Computed values

o-hafnium oxide (Pca2₁), vacancy-Al pair (VO–AlHf), charge +2, spin 1/2, on the O site with 4 Hf at a mean 2.18 Å, about C1 symmetry, nucleus: O with 3 Hf at 2.05 to 2.25 Å, 2.62 Å from the atom with the most spin by DD-PBE0 on HSE06 geometries (remark: the electron may be partly the host's own) → isotropic hyperfine interaction with the oxygen-17 nucleus -14.5 MHz, ¹⁷O anisotropic hfi parameter (A∥ − a)/2 -11.1 MHz, e²qQ/h for ¹⁷O 1.76 MHz, spin density integrated over the atom's Voronoi cell 0.063 electrons
θ-Al2O3 (C2/m), Ga on Al's site next to interstitial H, charge 0, spin 1/2, on the Al site with 4 O at a mean 1.77 Å, about C1 symmetry, nucleus: O with 1 Ga at 1.83 Å and 2 Al at 1.83 to 1.86 Å, 2.24 Å from the atom with the most spin by PBEsol on HSE06 geometries (remark: this charge is never the stable one) → isotropic hyperfine interaction with the oxygen-17 nucleus -52.0 MHz, ¹⁷O anisotropic hfi parameter (A∥ − a)/2 -9.18 MHz, e²qQ/h for ¹⁷O 3.60 MHz, spin density integrated over the atom's Voronoi cell 0.055 electrons
beta-gallium oxide (C2/m), Fe-Al pair (FeGa–AlGa), charge 0, spin 5/2, on the Ga site with 6 O at a mean 2.00 Å and the Ga site with 6 O at a mean 2.00 Å, about C1 symmetry, nucleus: O with 1 Ga at 1.84 Å, 1 Al at 1.89 Å and 1 Fe at 1.96 Å, 1.96 Å from the atom with the most spin by DD-PBE0 on HSE06 geometries → isotropic hyperfine interaction with the oxygen-17 nucleus -12.9 MHz, ¹⁷O anisotropic hfi parameter (A∥ − a)/2 -2.61 MHz, e²qQ/h for ¹⁷O 3.96 MHz, spin density integrated over the atom's Voronoi cell 0.137 electrons
argutite (germanium dioxide), vacancy-Ga pair (VO–GaGe), charge 0, spin 1/2, about Cs symmetry, nucleus: O with 3 Ge at 1.87 to 1.93 Å, 1.93 Å from the atom with the most spin, mean of 2 alike by DD-PBE0 on HSE06 geometries (remark: this charge is never the stable one) → isotropic hyperfine interaction with the oxygen-17 nucleus -73.1 MHz, ¹⁷O anisotropic hfi parameter (A∥ − a)/2 -7.89 MHz, e²qQ/h for ¹⁷O 7.90 MHz, spin density integrated over the atom's Voronoi cell 0.058 electrons
monoclinic zirconia (P2₁/c), Cl-C pair (ClO–CO), charge 0, spin 1/2, on the O site with 4 Zr at a mean 2.21 Å and the O site with 3 Zr at a mean 2.09 Å, about C1 symmetry, nucleus: O with 4 Zr at 2.14 to 2.36 Å, 2.76 Å from the atom with the most spin by hybrid DFT (HSE06) (remark: this charge is never the stable one) → isotropic hyperfine interaction with the oxygen-17 nucleus -4.99 MHz, ¹⁷O anisotropic hfi parameter (A∥ − a)/2 -2.57 MHz, e²qQ/h for ¹⁷O -0.89 MHz, ηQ 0.65, spin density integrated over the atom's Voronoi cell 0.014 electrons, Ns↑ − Ns↓ in the atom's PAW sphere 0.001 electrons
HfZrO4 (Pc), Al on Zr's site next to C on O's site, polar orthorhombic phase, Hf and Zr in alternate (001) planes, charge 0, spin 1/2, on the O site with 1 Hf and 2 Zr at a mean 2.11 Å, about C1 symmetry, nucleus: O with 1 Zr at 2.03 Å and 2 Hf at 2.04 to 2.12 Å, 3.07 Å from the atom with the most spin by r2SCAN on HSE06 geometries (remark: in a test radical the isotropic part was over 25% off the all-electron value) → isotropic hyperfine interaction with the oxygen-17 nucleus -11.0 MHz, ¹⁷O anisotropic hfi parameter (A∥ − a)/2 -1.98 MHz
B1 magnesium oxide, vacancy-Ti pair (VMg–TiMg), charge -1, spin 1/2, about Cs symmetry, nucleus: O with 5 Mg at 2.10 to 2.13 Å and 1 Ti at 2.17 Å, 2.17 Å from the atom with the most spin by hybrid DFT (HSE06) → isotropic hyperfine interaction with the oxygen-17 nucleus 1.05 MHz, ¹⁷O anisotropic hfi parameter (A∥ − a)/2 -2.32 MHz, e²qQ/h for ¹⁷O -0.75 MHz, ηQ 0.05, spin density integrated over the atom's Voronoi cell 0.017 electrons, site-projected net spin of p character (PAW sphere) 0.004 electrons
C-type yttrium oxide, Ge-Ca pair (GeY–CaY), charge +2, spin 1, on the Y site with 6 O at a mean 2.28 Å and the Y site with 6 O at a mean 2.28 Å, about C1 symmetry, nucleus: O with 4 Y at 2.20 to 2.36 Å, 2.76 Å from the atom with the most spin by PBEsol on HSE06 geometries → isotropic hyperfine interaction with the oxygen-17 nucleus -5.29 MHz, ¹⁷O anisotropic hfi parameter (A∥ − a)/2 -9.33 MHz, e²qQ/h for ¹⁷O 1.35 MHz, spin density integrated over the atom's Voronoi cell 0.121 electrons
HfSiO4 (I41/amd), Cu on Hf's site, charge -2, spin 1/2, about C2v symmetry, nucleus: O with 1 Si at 1.62 Å, 1 Cu at 2.06 Å and 1 Hf at 2.19 Å, 2.06 Å from the atom with the most spin, mean of 2 alike by r2SCAN on HSE06 geometries (remark: in a test radical the isotropic part was over 25% off the all-electron value) → isotropic hyperfine interaction with the oxygen-17 nucleus -53.2 MHz, ¹⁷O anisotropic hfi parameter (A∥ − a)/2 -9.20 MHz
α-quartz silica, Na-B pair (Naᵢ–B_{Si}), charge +1, spin 1/2, about C1 symmetry, nucleus: O with 2 Si at 1.60 to 1.62 Å, 2.5 Å from the atom with the most spin by r2SCAN on HSE06 geometries (remark: not fully relaxed; in a test radical the isotropic part was over 25% off the all-electron value) → isotropic hyperfine interaction with the oxygen-17 nucleus -20.9 MHz, ¹⁷O anisotropic hfi parameter (A∥ − a)/2 -14.8 MHz